DFT results

Formula; Space group; Case; Functional; Remark; Result; lab value
ZrAgAl; P-6m2, No. 187; ε = +1.5% along [0001], all other strain components zero; r2SCAN; -; "D(E) averaged from about 0.2 eV below to about 0.2 eV above E_F 0.565 states/eV per atom; mean Fermi velocity ⟨v_F⟩ 4.213 10⁵ m/s; strain energy 1.810 meV per atom; longitudinal stress in uniaxial tension (+) or compression (−) 2.217 GPa"; -
NbPdCu4; F-43m, No. 216; -; r2SCAN; -; "D(E) averaged from about 0.2 eV below to about 0.2 eV above E_F 0.622 states/eV per atom; free-carrier plasma energy averaged over all directions 3.912 eV; direction-averaged ρλ 10.42 10⁻¹⁶ Ω m²"; -
Cr7Ir; I4/mmm, No. 139; -; AM05; doubtful; "D(E) averaged from about 0.2 eV below to about 0.2 eV above E_F 0.921 states/eV per atom; spin polarization near E_F 60.60 %; maximum local spin moment 1.673 μ_B"; -
tungsten hemicarbide; R-3m, No. 166; -; PBEsol; -; "D(E) averaged from about 0.2 eV below to about 0.2 eV above E_F 0.442 states/eV per atom; mean Fermi velocity ⟨v_F⟩ 6.297 10⁵ m/s; free-carrier plasma energy averaged over all directions 6.449 eV; in-plane Drude plasma frequency 6.843 eV; ω_p ∥ c 5.578 eV; direction-averaged ρλ 8.414 10⁻¹⁶ Ω m²"; -
TaVCSi; P-3m1; -; HISS; -; D(E) averaged from about 0.2 eV below to about 0.2 eV above E_F 0.266 states/eV per atom; -
Fe7Al2; P-3m1; +1.2% biaxial strain in the (0001) plane; HSE06; -; "D(E) averaged from about 0.2 eV below to about 0.2 eV above E_F 0.335 states/eV per atom; spin polarization near E_F -26.66 %; maximum local spin moment 3.068 μ_B; strain energy 3.964 meV per atom; average in-plane stress (tensile positive) 3.987 GPa"; -
YHfIrZn; F-43m, No. 216; -; r2SCAN; -; "D(E) averaged from about 0.2 eV below to about 0.2 eV above E_F 0.500 states/eV per atom; mean Fermi velocity ⟨v_F⟩ 3.995 10⁵ m/s; free-carrier plasma energy averaged over all directions 3.492 eV; direction-averaged ρλ 17.32 10⁻¹⁶ Ω m²"; -
AgSn2; Pnnm; -; PBEsol; -; "D(E) averaged from about 0.2 eV below to about 0.2 eV above E_F 0.394 states/eV per atom; free-carrier plasma energy averaged over all directions 6.768 eV; direction-averaged ρλ 11.79 10⁻¹⁶ Ω m²"; -
CoBiS; Pmn2_1, No. 31; +0.75% isotropic strain within the (010) plane; r²SCAN+SOC; -; "D(E) averaged from about 0.2 eV below to about 0.2 eV above E_F 0.280 states/eV per atom; strain energy 1.174 meV per atom; average in-plane stress (tensile positive) 1.383 GPa"; -
Ba2CuAu; R3m, No. 160; -; rev-vdW-DF2; -; "D(E) averaged from about 0.2 eV below to about 0.2 eV above E_F 0.637 states/eV per atom; mean Fermi velocity ⟨v_F⟩ 3.761 10⁵ m/s"; -
Ti4RhPd; P4/mmm, No. 123; -; LDA; -; D(E) averaged from about 0.2 eV below to about 0.2 eV above E_F 0.717 states/eV per atom; -
Zr2Te; P6_3/mmc, No. 194; -; SCAN; -; D(E) averaged from about 0.2 eV below to about 0.2 eV above E_F 0.430 states/eV per atom; -
Ba2PdAuP2; P-6m2, No. 187; at 4 gigapascals; r2SCAN; doubtful: the average over energy may be far from the value at the Fermi level itself, and can even change the other way; D(E) averaged from about 0.2 eV below to about 0.2 eV above E_F 0.190 states/eV per atom; -
TiSi; P4/mmm; -; r2SCAN; -; "D(E) averaged from about 0.2 eV below to about 0.2 eV above E_F 0.481 states/eV per atom; mean Fermi velocity ⟨v_F⟩ 5.138 10⁵ m/s; free-carrier plasma energy averaged over all directions 5.825 eV; in-plane Drude plasma frequency 5.790 eV; ω_p ∥ c 5.894 eV; direction-averaged ρλ 9.716 10⁻¹⁶ Ω m²"; -
YRu2AsSi; I4mm; -; MN15-L; -; D(E) averaged from about 0.2 eV below to about 0.2 eV above E_F 0.328 states/eV per atom; -
Ti2IrCu5; C222, No. 21; -; WC; -; D(E) averaged from about 0.2 eV below to about 0.2 eV above E_F 0.574 states/eV per atom; -
HfTiSe2Te2; P2/m, No. 10; ε = +2% along [010], all other strain components zero; optB88-vdW; -; "D(E) averaged from about 0.2 eV below to about 0.2 eV above E_F 0.276 states/eV per atom; strain energy 2.487 meV per atom; longitudinal stress in uniaxial tension (+) or compression (−) 1.497 GPa"; -
TiNb2C2; R-3m, No. 166; -; HSE06; -; D(E) averaged from about 0.2 eV below to about 0.2 eV above E_F 0.204 states/eV per atom; -
SrLaAg2As2; P-3m1; -; r²SCAN+SOC; -; D(E) averaged from about 0.2 eV below to about 0.2 eV above E_F 0.354 states/eV per atom; -
PdIn2; I4/mcm, No. 140; -; LDA (VWN); doubtful; D(E) averaged from about 0.2 eV below to about 0.2 eV above E_F 0.374 states/eV per atom; -
FePtCoNi5; P4/mmm, No. 123; -; r²SCAN+rVV10; -; "D(E) averaged from about 0.2 eV below to about 0.2 eV above E_F 0.881 states/eV per atom; spin polarization near E_F -67.16 %; maximum local spin moment 3.146 μ_B"; -
PtAu; R-3m, No. 166; -; HSE06; -; "D(E) averaged from about 0.2 eV below to about 0.2 eV above E_F 0.381 states/eV per atom; mean Fermi velocity ⟨v_F⟩ 9.237 10⁵ m/s"; -
V2Al; I4/mmm, No. 139; -; HSEsol; -; "D(E) averaged from about 0.2 eV below to about 0.2 eV above E_F 0.484 states/eV per atom; mean Fermi velocity ⟨v_F⟩ 4.622 10⁵ m/s"; -
In2AuAlSb2P2; P1, No. 1; lattice fixed to that of In2GaAlSb2P2; r²SCAN+rVV10; -; D(E) averaged from about 0.2 eV below to about 0.2 eV above E_F 0.556 states/eV per atom; -
CoPdAgIn; Pmmm, No. 47; -; AM05+SOC; -; "D(E) averaged from about 0.2 eV below to about 0.2 eV above E_F 1.073 states/eV per atom; maximum local spin moment 1.378 μ_B; largest absolute orbital contribution to an atom's magnetic moment 0.144 μ_B"; -
Ba2Sr2Ag; P4/mmm, No. 123; lattice fixed to that of Ba2Sr2Cu; PBEsol; -; "D(E) averaged from about 0.2 eV below to about 0.2 eV above E_F 1.019 states/eV per atom; free-carrier plasma energy averaged over all directions 2.400 eV; in-plane Drude plasma frequency 2.432 eV; ω_p ∥ c 2.336 eV; direction-averaged ρλ 28.19 10⁻¹⁶ Ω m²; basal-plane resistivity scaling figure of merit (ρ_0λ) 28.45 10⁻¹⁶ Ω m²"; -
ZrNi2Si2; I4/mmm; -1.2% biaxial strain in the (001) plane; r2SCAN; -; "D(E) averaged from about 0.2 eV below to about 0.2 eV above E_F 0.588 states/eV per atom; strain energy 3.117 meV per atom; average in-plane stress (tensile positive) -3.025 GPa"; -
NiAuAgIn2; P3m1, No. 156; -; HISS; -; D(E) averaged from about 0.2 eV below to about 0.2 eV above E_F 0.343 states/eV per atom; -
Nb2Al; Fmmm, No. 69; -; r2SCAN; -; "D(E) averaged from about 0.2 eV below to about 0.2 eV above E_F 0.728 states/eV per atom; mean Fermi velocity ⟨v_F⟩ 4.517 10⁵ m/s; free-carrier plasma energy averaged over all directions 5.593 eV; direction-averaged ρλ 9.265 10⁻¹⁶ Ω m²"; -
PdIr2Si2; P-3m1, No. 164; -; r²SCAN+rVV10; -; D(E) averaged from about 0.2 eV below to about 0.2 eV above E_F 0.528 states/eV per atom; -
SrAlO3; Pm-3m, No. 221; +3% [110]/[001] shear strain; HSE06; -; "D(E) averaged from about 0.2 eV below to about 0.2 eV above E_F 0.469 states/eV per atom; strain energy 2.490 meV per atom; σ_shear 2.519 GPa"; -
corundum V2O3; R-3c; -1% biaxial strain in the (10-10) plane; PBEsol; -; "D(E) averaged from about 0.2 eV below to about 0.2 eV above E_F 0.324 states/eV per atom; spin polarization near E_F 31.23 %; maximum local spin moment 0.854 μ_B; strain energy 2.454 meV per atom; average in-plane stress (tensile positive) -4.065 GPa"; unstrained V2O3 (R-3c): ordered moment = 1.2 μB (for V)